{"formula": "Co(PF3)4(ads) on CoSi2(111) with Si termination and a precoverage of 6.1 Si/nm²", "case": "1.49 nm² cell", "xc": "rev-vdW-DF2", "remark": "the surface itself rearranges", "shortest Co-Si distance (adsorbate Co, surface Si) [Å]": 2.42, "longest intra-adsorbate Co-P bond length [Å]": 2.09, "longest intra-adsorbate F-P bond length [Å]": 1.59}